Calculated properties

We ran rVV10 on SnGeBi2Te5 (#160) (+0.8% uniaxial strain along [1-100]) and found that its frequency of the lowest Γ-point optical mode (negative values denote imaginary frequencies) is 21.69 1/cm.
We ran HSE06 on BeIn2SnAs2P2 (#5) (at 3 GPa) and found that its frequency of the lowest Γ-point optical mode (negative values denote imaginary frequencies) is 72.96 1/cm.
When Ti3VCN (#44) is calculated with MACE-MPA-0 (machine-learned potential), the frequency of the lowest Γ-point optical mode (negative values denote imaginary frequencies) is 133.1 1/cm.
We ran rev-vdW-DF2 on Cs2TlTaSe4 (#121) and found that its frequency of the lowest Γ-point optical mode (negative values denote imaginary frequencies) is 27.97 1/cm.
When In2B2N3As (Pmm2) is calculated with HSE06, the frequency of the lowest Γ-point optical mode (negative values denote imaginary frequencies) is -267.5 1/cm.
We ran PBEsol on GeHf2Te3 (P-3m1) and found that its frequency of the lowest Γ-point optical mode (negative values denote imaginary frequencies) is 36.05 1/cm.
We ran PBEsol on TlAlF4 (thallium tetrafluoroaluminate) (#123) and found that its frequency of the lowest Γ-point optical mode (negative values denote imaginary frequencies) is 12.20 1/cm.
When Ti2SnC (titanium tin carbide) (#160) (on the lattice of Ti2GaC) is calculated with HSE06, the frequency of the lowest Γ-point optical mode (negative values denote imaginary frequencies) is 120.6 1/cm.
When TiZnIn2 (#123) is calculated with PET-OMAD-S (machine-learned potential), the frequency of the lowest Γ-point optical mode (negative values denote imaginary frequencies) is 97.16 1/cm.
We ran PET-OMat-S+D3(BJ) (machine-learned potential) on Cd3ZnSTe3 (R3m) (+3% biaxial strain in the (11-20) plane) and found that its frequency of the lowest Γ-point optical mode (negative values denote imaginary frequencies) is 21.37 1/cm.
When YScSb (#129) is calculated with PBEsol, the frequency of the lowest Γ-point optical mode (negative values denote imaginary frequencies) is 83.91 1/cm, the phonon-induced electrical resistivity parallel to the basal plane at 300 K is 31.80 μΩ·cm, the c-axis resistivity due to electron-phonon scattering at 300 K is 158.6 μΩ·cm, the electron-phonon coupling constant λ is 0.259 and the electron mean free path (EMFP) at 300 K is 4.693 nm.
We ran r2SCAN on KTlPb2Cl6 (#146) (+2% biaxial strain in the (10-10) plane) and found that its frequency of the lowest Γ-point optical mode (negative values denote imaginary frequencies) is 38.22 1/cm, its mean clamped-ion dielectric constant is 3.489 and its orientationally averaged refractive index in the long-wavelength limit is 1.868.
When RbC2O2 (#12) is calculated with r2SCAN (remark: doubtful: it relaxed to a cell whose proportions differ from the given one's by over 8%), the frequency of the lowest Γ-point optical mode (negative values denote imaginary frequencies) is 73.49 1/cm, the mean clamped-ion dielectric constant is 2.596 and the orientationally averaged refractive index in the long-wavelength limit is 1.611.
When BeCd2ZnSe4 (#160) (on the lattice of BeCd2ZnS4) is calculated with PBEsol, the frequency of the lowest Γ-point optical mode (negative values denote imaginary frequencies) is -25.10 1/cm.
When rock salt gallium(II) telluride (-2% uniaxial strain along [111]) is calculated with LDA, the frequency of the lowest Γ-point optical mode (negative values denote imaginary frequencies) is 92.33 1/cm.
When CoNiZn2 (#123) is calculated with PBEsol, the frequency of the lowest Γ-point optical mode (negative values denote imaginary frequencies) is 83.14 1/cm, the phonon-induced electrical resistivity parallel to the basal plane at 300 K is 4.994 μΩ·cm, the c-axis resistivity due to electron-phonon scattering at 300 K is 7.230 μΩ·cm, the electron-phonon coupling constant λ is 0.077 and the electron mean free path (EMFP) at 300 K is 24.11 nm.
When YBi2O4Br (#123) is calculated with r2SCAN, the frequency of the lowest Γ-point optical mode (negative values denote imaginary frequencies) is 58.02 1/cm, the average lattice thermal conductivity at 300 K is 7.574 W/m·K, the phonon thermal conductivity perpendicular to the c-axis at 300 K is 10.51 W/m·K and the orientation-averaged phonon thermal conductivity at 300 K for isotopically pure material is 7.614 W/m·K.
We ran HSE06+D3(BJ) on TaOCl2Br (#12) and found that its frequency of the lowest Γ-point optical mode (negative values denote imaginary frequencies) is 35.89 1/cm.
We ran rVV10 on ordered Al2S2Te0.5Se0.5 (#8) (-4.5% biaxial strain in the (100) plane, other dimensions held) and found that its frequency of the lowest Γ-point optical mode (negative values denote imaginary frequencies) is 46.42 1/cm.
When Zr3PdPt2Zn3In3 (#44) (at 10 GPa) is calculated with PBEsol, the frequency of the lowest Γ-point optical mode (negative values denote imaginary frequencies) is 37.20 1/cm.
We ran MACE-MPA-0 (machine-learned potential) on MgY2SiN4 (I-42m) and found that its frequency of the lowest Γ-point optical mode (negative values denote imaginary frequencies) is 138.6 1/cm.
When LuZrSbO6 (#149) is calculated with r2SCAN, the frequency of the lowest Γ-point optical mode (negative values denote imaginary frequencies) is 84.75 1/cm, the mean clamped-ion dielectric constant is 4.003, the orientationally averaged refractive index in the long-wavelength limit is 2.001 and the signed birefringence (nε − nω) is -0.179.
We ran r2SCAN on TiFe (#65) (remark: doubtful) and found that its frequency of the lowest Γ-point optical mode (negative values denote imaginary frequencies) is 149.9 1/cm.
We ran HSE06+D3(BJ) on SnPtS3Se (#8) (+3% uniaxial strain along [001], other dimensions held) and found that its frequency of the lowest Γ-point optical mode (negative values denote imaginary frequencies) is 94.59 1/cm.
We ran HSE06 on RbLi2YCl6 (R-3) and found that its frequency of the lowest Γ-point optical mode (negative values denote imaginary frequencies) is 46.01 1/cm.
When B5PAs2Sb2 (#44) is calculated with r2SCAN, the frequency of the lowest Γ-point optical mode (negative values denote imaginary frequencies) is 111.7 1/cm, the average lattice thermal conductivity at 300 K is 158.1 W/m·K and the orientation-averaged phonon thermal conductivity at 300 K for isotopically pure material is 190.5 W/m·K.
When CaGeSeO6 (#149) is calculated with r2SCAN, the frequency of the lowest Γ-point optical mode (negative values denote imaginary frequencies) is 192.4 1/cm, the mean clamped-ion dielectric constant is 3.398, the orientationally averaged refractive index in the long-wavelength limit is 1.843 and the signed birefringence (nε − nω) is -0.174.
We ran PBEsol on ordered Cd0.5Hg0.5O (#166) and found that its frequency of the lowest Γ-point optical mode (negative values denote imaginary frequencies) is 86.63 1/cm, its average lattice thermal conductivity at 300 K is 9.371 W/m·K, its phonon thermal conductivity perpendicular to the c-axis at 300 K is 7.619 W/m·K and its orientation-averaged phonon thermal conductivity at 300 K for isotopically pure material is 9.479 W/m·K.
We ran PBEsol on ordered PbS0.25Se0.5Te0.25 (#123) and found that its frequency of the lowest Γ-point optical mode (negative values denote imaginary frequencies) is -47.04 1/cm.
We ran r2SCAN on Cu2Sc2STe3 (C2) and found that its frequency of the lowest Γ-point optical mode (negative values denote imaginary frequencies) is 59.54 1/cm.
When ScCo3B2 (P6/mmm) (+3% uniaxial strain along [11-20], other dimensions held) is calculated with HSE06, the frequency of the lowest Γ-point optical mode (negative values denote imaginary frequencies) is 140.0 1/cm.
We ran PBEsol on Ba2BiNbO6 (#12) and found that its frequency of the lowest Γ-point optical mode (negative values denote imaginary frequencies) is 61.36 1/cm, its mean clamped-ion dielectric constant is 6.061 and its orientationally averaged refractive index in the long-wavelength limit is 2.462.